Simulation summary

With RPBE ΔSCF on r²SCAN+rVV10 geometries, we obtain for a surface W atom (bonded to 10 W, and to 2 C of the adsorbate; 0.1 Å above the adsorbate-free surface's top heavy atom; one of 3 alike) beside the adsorbed product of the step aniline → NHPh* + H* (aniline dissociates at a bond to H) on bare W(110) (coverage 0.88 per nm²) (remark: its lab check passed, but had no case like this; the product may have lower forms) a W 4f7/2 core-level binding energy relative to EF (calibrated against one experimental peak) of 31.17 eV and a ΔBE(W 4f7/2) vs. the substrate peak of -0.22 eV.